Simulation summary

| formula | symmetry | case | theory | remark | result |
|---|---|---|---|---|---|
| YbAuSb (10-10) surface | P6₃mc | film thickness 16.1 Å | SevenNet-l3i5 (machine-learned potential) | - | surface energy 0.65 J/m² |
| Sc₃Ru₂Ga | P4/mmm | - | LDA | - | density of states within about 0.4 eV of the Fermi level 0.512 states/eV per atom |
| MoSeTe | Pnnm | freestanding sheet, 1L nanosheet | HSE06+D3 | - | mean distance to the nearest neighbour 2.570 Å; height between the outermost atoms 3.731 Å; lattice constant a 3.374 Å; lattice constant b 5.824 Å |
| Ba₃Sr₃Ge₂O₂ | R-3m | - | r2SCAN | - | density 4.991 g/cm³; mean distance to the nearest neighbour 2.806 Å; lattice constant a 7.359 Å; lattice constant c 18.14 Å; mean distance from Ge to its 12 nearest neighbours 3.687 Å |
| Ta₄W₅ (10-10) surface | P-3m1 | film thickness 3.9 Å | PBEsol | - | work function 4.31 eV |
| NiB | Cmcm | - | PBEsol+DMFT | - | largest lasting moment of a d shell in the paramagnet 0.038 μB; largest instantaneous moment of a d shell 1.054 μB; mass enhancement of the quasiparticles 1.166 |
| MoSn3S4Te4 | Cm | neutral Mo interstitial, 24-atom cell, from the pure elements | r2SCAN+SOC | doubtful: it includes the strain energy of another functional's geometry | formation energy -0.22 eV |
| orthorhombic SiSe₂ | - | ruthenium on the silicon site (RuSi), sublattice concentration 1/12 | optPBE-vdW | - | net spin moment of the cell 2 μB; largest spin moment on one atom 1.063 μB |
| NbMoCo₂Si₂ | Pmn2₁ | - | PBEsol | - | formation energy -0.69 eV per atom |
| Ni5AsTeSe | Cmcm | - | r2SCAN+D3(BJ) | doubtful: two programs disagree under rev-vdW-DF2 | mean distance from Te to its 4 nearest neighbours 2.479 Å |
| Pt4S3Se4Te | Cm | neutral Pt-on-S antisite (site 3 of 3), 24-atom cell | rVV10 | doubtful: it relaxed to a cell whose proportions differ from the given one's by over 8% | density of states within about 0.4 eV of the Fermi level 0.246 states/eV per atom |
| Cs₃IrF₆ | C2/m | - | r2SCAN | - | formation energy -2.50 eV per atom |
| La3Fe2N3P2 | I4/mmm | (100) surface, 5.6 Å film | PBEsol | doubtful: the cells may differ in a second way, such as a distortion that only some of them made, so their differences needn't come from the stated change | surface energy 1.93 J/m² |
| TiW2CrN2 | P4mm | (110) surface, 8.4 Å film | GAM | - | work function 3.79 eV |
| MgV2O5 | Cmcm | Cd substituting for V, 25% Cd | AM05 | - | net spin moment of the cell 1 μB; largest spin moment on one atom 0.621 μB |
| Ni₅GaBi | P4/mmm | neutral bismuth antisite on the nickel site (BiNi) (12-fold site), 28-atom host supercell | PBEsol | - | density of states within about 0.4 eV of the Fermi level 0.592 states/eV per atom |